DFT results

According to optB88-vdW//rev-vdW-DF2, the reaction Ir(EtCp)(chd)* + O* → Ir(cyclo[C(CHCH3)CHCHCHCH])(chd)* + OH* on Ir(111) precovered with 7.4 O per nm² (1.61 nm² cell, chd: 1,3-cyclohexadiene) (remark: the same calculation in rev-vdW-DF2 missed its lab check on clean surfaces' barriers; includes a transfer of charge that depends on the cell, and is probably overstated; an adsorbed state may be short-lived) has a transition-state energy relative to the separately adsorbed reactants of 1.04 eV.
According to optB88-vdW//rev-vdW-DF2, the reaction Rh(EtCp)(cod)* + O* → Rh(cyclo[CH2CH2CHCHCH2CHCHCH])(EtCp)* + OH* on Rh(111) precovered with 7.6 O per nm² (1.57 nm² cell, cod: 1,5-cyclooctadiene) (remark: the same calculation in rev-vdW-DF2 missed its lab check on clean surfaces' barriers; includes a transfer of charge that depends on the cell, and is probably overstated; the layer has a lower arrangement that the search missed; the layer rearranges into a higher form than its reference, and a lower one may exist; the search may have missed a lower arrangement of the layer) has a transition-state energy relative to the separately adsorbed reactants of 0.88 eV.